DFT results

Re2S2TeSe (Imm2) by LAK → ΔH_mix relative to ReSTe (F-43m) and ReSSe (F-43m) 12.01 meV per atom
Re4S4TeSe3 (R3m) by HSE06 → ΔH_mix relative to ReSTe (F-43m) and ReSSe (F-43m) 9.217 meV per atom